formula & system & theory & remark & result \\
\hline
otherwise H-covered Si(001) with a (2×1) reconstruction & reaction InCl3(g) → InCl2* + Cl* (dissociative adsorption) at neighbouring atoms of two dimers in one row (bare Si and bare Si), 2.36 nm² surface cell & rev-vdW-DF2//r2SCAN+rVV10 & not checked against measurements & E(product) − E(separated reactants) -3.22 eV \\
Si₀.₅Ge₀.₅(100)-(2×1) surface, each dimer atom capped by one Cl & etch step Cl(g) → Cl (on its neighbour Si), with none of the surface's bonds parted (the first reaction of Cl• near the Si-Si back bond of (*GeCl)(*Si)2SiCl), near the site: one Si atom starts bonded to Si at 2.35, Ge at 2.38, Ge at 2.40, Ge at 2.40 Å, 1.22 nm² cell & RPBE//r2SCAN+rVV10 & not checked against measurements; its electronic state is in doubt; one random arrangement of the alloy; without the halogen atom's spin-orbit coupling & energy of the product relative to the separated reactants -1.22 eV \\
elementary step CH₃O* → HCHO* + H* on the Al/Cu-terminated θ-CuAl₂(101) surface & - & r2SCAN+rVV10//rev-vdW-DF2 & not checked against measurements & reaction energy relative to isolated adsorbed species, without coadsorbate interactions 0.50 eV \\
bare GaP(110) surface & etch step (*F)(*PH)GaF2 → the surface without it + GaF3(g) (GaF3 leaving; once the site has reacted with 3 HF), 1.25 nm² surface cell & ωB97M-V//r2SCAN+rVV10 & not checked against measurements & reaction energy including product desorption 2.10 eV; reaction energy of the product desorption step 2.05 eV \\
elementary step *C₆H₆ → *cyclo[CCHCHCHCHCH] + *H on the Rh(100) facet & - & r2SCAN+rVV10//rev-vdW-DF2 & not checked against measurements & reaction energy relative to isolated adsorbed species, without coadsorbate interactions 0.87 eV \\
α-cristobalite SiO₂ cut along the (101) plane and hydroxylated to 4.9 Q³ Si–OH groups per nm² & etch step (*CH2)SiF(CH3)2 + HF(g) + NH3(g) → *CH3 + NH3(g) + SiF2(CH3)2(g) (HF breaking the last Si-C back bond, with NH3 as the proton's relay), 1.63 nm² surface cell & RPBE//r2SCAN+rVV10 & not checked against measurements & overall reaction energy (isolated reactants to isolated products) -1.56 eV; energy of the adsorbed products relative to the separated reactants -1.80 eV; energy required to desorb both gaseous products 0.24 eV \\
CH₂NH₂(ads) → CH₂NH(ads) + H(ads) on Al/Cu-terminated η2-CuAl(001) in the b < c < a axis setting & - & optB88-vdW//rev-vdW-DF2 & not checked against measurements & reaction energy relative to isolated adsorbed species, without coadsorbate interactions 0.07 eV \\
reaction Al(MeCp)Cl* → AlCl* + (MeCp)* on Al-terminated D023-ZrAl3(110) & - & RPBE//rev-vdW-DF2 & this method puts whole depositions too far uphill & reaction energy relative to isolated adsorbed species, without coadsorbate interactions 0.06 eV \\